First-principles data

DFT (PBEsol) predicts that Hg₃CdSeTe₃ (space group Pmm2) has a lowest zone-centre optic mode frequency (negative when imaginary) of 19.83 cm^-1.
MACE-MPA-0 (machine-learned potential) gives Ir₂NbTa (space group P4/mmm) (-1.6% biaxial strain in the (001) plane) a lowest zone-centre optic mode frequency (negative when imaginary) of 79.13 cm^-1.